| Crystal | Space group | Theory | Remark | Result |
|---|---|---|---|---|
| RhPtBi2 | P-3m1 | r2SCAN meta-GGA | - | lightness in the CIE L*a*b* color space 83; CIE a* 2; b* coordinate in CIELAB colour space 7; CIELAB chroma C* 8 |
| Y6SbP3Se2 | C2/m | r2SCAN meta-GGA | - | average Bader charge of Y 1.80 e; average Bader charge of Sb -1.74 e; average Bader charge of P -2.01 e; average Bader charge of Se -1.50 e |
| ScTi5Co6 | Immm | r2SCAN meta-GGA | - | mean atoms-in-molecules (AIM) basin volume for Sc 9.9 Å3; mean atoms-in-molecules (AIM) basin volume for Ti 10.1 Å3; mean atoms-in-molecules (AIM) basin volume for Co 17.3 Å3 |
| CsLiSO3·2H2O | Cm | r2SCAN meta-GGA | - | mean atoms-in-molecules (AIM) basin volume for Cs 37.0 Å3; mean atoms-in-molecules (AIM) basin volume for Li 3.1 Å3; mean atoms-in-molecules (AIM) basin volume for H 1.8 Å3; mean atoms-in-molecules (AIM) basin volume for S 13.4 Å3; mean atoms-in-molecules (AIM) basin volume for O 18.1 Å3 |
| Zr3Rh2Si4 | C2/m | r2SCAN meta-GGA | - | 4d-projected local density of states at the Fermi level per eV per zirconium atom 0.60; 4d-projected local density of states at the Fermi level per eV per rhodium atom 0.43; 3p-projected local density of states at the Fermi level per eV per silicon atom 0.13 |
| K2AcIrO6 | C2/m | HSE06 hybrid DFT | - | calculated energy gap 0.86 eV |
| CsK2ZrCl8 | P2/m | r²SCAN+rVV10 | - | main component Vzz of the EFG tensor at Cs 2.20 ×10²¹ V/m²; quadrupole asymmetry parameter for cesium 0.48; modulus of the cesium nuclear quadrupole coupling e²Qq/h 0.182 MHz; highest Cs NQR frequency 0.038 MHz; main component Vzz of the EFG tensor at K -1.30 ×10²¹ V/m²; quadrupole asymmetry parameter for potassium 0.55 |
| LaPd4Si2 | P42/mnm | r2SCAN meta-GGA | - | compression modulus 145 GPa |
| Ag5Zn4Ga | P4/mmm | r2SCAN meta-GGA | - | shear modulus 23.3 GPa; E 65.0 GPa; Poisson's ratio ν 0.39; density ρ 9.16 g/cm³; bulk modulus B 102 GPa; elastic anisotropy (universal index) 7.6 |
| Au3VTe4 | P-43m | r²SCAN+rVV10 | - | mean atomic volume 29.4 Å^3/atom |
| Ba4AuTe3 | Pmmm | r²SCAN+rVV10 | - | plasma frequency 1.68 eV; Fermi velocity vF (rms) 3.23 ×10⁵ m/s; product of resistivity and mean free path 60.1 ×10⁻¹⁶ Ω m²; minimum plasma energy ħω_p 1.56 eV; largest principal plasma frequency 1.75 eV; ρλ product along the best axis 52.9 ×10⁻¹⁶ Ω m² |
| C20H14I2N4O2 | P-1 | r²SCAN+rVV10 | - | nitrogen 2p occupation number per atom 3.6; barycentre of the filled part of the N 2p band referenced to the valence band edge Ev -4.85 eV; iodine 5p occupation number per atom 4.7; barycentre of the filled part of the I 5p band referenced to the valence band edge Ev -2.49 eV |
| Ba2ICl3 | P-4m2 | HSE06 hybrid DFT | - | calculated minimum direct energy gap 5.50 eV; calculated SOC-corrected band gap 5.29 eV; calculated minimum vertical band gap in the presence of SOC 5.29 eV |
| BaBi4O6Br2 | I4/mmm | r²SCAN+rVV10 | - | modulus of the bromine nuclear quadrupole coupling e²Qq/h 46.2 MHz; highest Br NQR frequency 23.1 MHz |
| RaNiAtO6 | C2 | r²SCAN+U | - | nickel 3d occupation number per atom 8.0; barycentre of the filled part of the Ni 3d band referenced to the valence band edge Ev -3.34 eV; astatine 6p occupation number per atom 1.5; barycentre of the filled part of the At 6p band referenced to the valence band edge Ev -5.78 eV; oxygen 2p occupation number per atom 4.9; barycentre of the filled part of the O 2p band referenced to the valence band edge Ev -2.57 eV |
| Sr3NdTi4O12 | Pm | HSE06 hybrid DFT | 4f moments left out | size of the largest magnetic moment inside any titanium atomic sphere 0.18 Bohr magnetons |
| Ta2CoSi2 | C2/m | r2SCAN meta-GGA | - | tantalum 5d occupation number per atom 4.2; band center ε_5d − EF of occupied Ta states -2.96 eV; cobalt 3d occupation number per atom 8.0; band center ε_3d − EF of occupied Co states -2.40 eV; silicon 3p occupation number per atom 2.9; band center ε_3p − EF of occupied Si states -4.58 eV |
| Ca3NiSn3 | C2/m | r2SCAN meta-GGA | - | density of states at the Fermi energy 0.36 per eV per atom |
| IrPt3Si4 | Pm | r2SCAN meta-GGA | - | lightness in the CIE L*a*b* color space 71; CIE a* 0.00; b* coordinate in CIELAB colour space -2; CIELAB chroma C* 2 |
| CsErSnI6 | P312 | r²SCAN+rVV10 | - | mean atoms-in-molecules (AIM) basin volume for Cs 41.5 Å3; mean atoms-in-molecules (AIM) basin volume for Er 16.5 Å3; mean atoms-in-molecules (AIM) basin volume for Sn 25.1 Å3; mean atoms-in-molecules (AIM) basin volume for I 55.2 Å3 |
| K3SnCl6 | R-3 | r²SCAN+rVV10 | - | ΔEf -1.86 eV/atom |
| LaRhPdSnSb | P4/nmm | r2SCAN meta-GGA | - | ρ × λ (worst axis) 18.8 ×10⁻¹⁶ Ω m²; spin polarization of the current 5 % |
| Ba2MnS3 | Cmcm | r²SCAN+rVV10 | - | main component Vzz of the EFG tensor at Mn -2.94 ×10²¹ V/m²; quadrupole asymmetry parameter for manganese 0.27; modulus of the manganese nuclear quadrupole coupling e²Qq/h 23.5 MHz; highest Mn NQR frequency 6.94 MHz |
| SrHPO3·H2O | P21/c | r²SCAN+rVV10 shifted to the HSE06 gap | - | real part of the refractive index for E ∥ b at 589 nm 1.59; index of refraction at 589 nm along a principal axis tilted 11° from a 1.61; refractive index at 589 nm at 29° to the c axis 1.62 |